DFT results

Within HSE06, RbMo(SO4)2 (P-3) is found to have a computed least direct gap of 4.77 eV.
Within r2SCAN, NbVCrMn (F-43m) is found to have a plasma frequency of 5.01 eV, a rms Fermi velocity of 4.86 ×10⁵ m/s, a resistivity times mean free path of 10.9 ×10⁻¹⁶ Ω m² and a spin polarisation of current of -48 %.
La$_{12}$Ni$_6$Ag (Im$\bar{3}$) was studied in r2SCAN, where its unscreened plasma energy of free electrons equals 2.12 eV, its lowest plasmon equals 10.64 eV, its plasmonic quality −ε1/ε2 at 633 nm equals 0.47, its sunlight absorbed by an opaque piece equals 36 %, its daylight through a 10 nm film equals 27 % and its mean interband ε2 from 800 to 2500 nm equals 51.
Dy4Ir7Ge6 (Im-3m) was studied in r2SCAN, where its field gradient Vzz (Ge) equals 1.23 ×10²¹ V/m², its field gradient's asymmetry (Ge) equals 0.00, its quadrupole coupling size (Ge) equals 5.82 MHz and its highest NQR line (Ge) equals 0.969 MHz.
Y3PdO6 (R-3) was studied in r2SCAN, where its elastic constant (C11) equals 219 GPa, its elastic constant (C12) equals 96.7 GPa, its elastic constant (C13) equals 124 GPa, its elastic constant (C33) equals 204 GPa, its elastic constant (C44) equals 55.1 GPa and its elastic constant (C14) equals -2.7 GPa.
Within r2SCAN, K$_8$CmO$_6$ (R$\bar{3}$) is found to have a volume of 18.7 Å³ per atom.
La$_2$Ir$_3$Sb$_4$ (Pnma) was studied in r2SCAN, where its nearest neighbours (Ir–Sb) equals 2.60 Å, its nearest neighbours (La–Ir) equals 3.23 Å and its nearest neighbours (La–Sb) equals 3.29 Å.
Y$_2$Pd$_4$Ga$_3$Sn (P$\bar{4}$m2) was studied in r2SCAN, where its bulk modulus equals 114 GPa.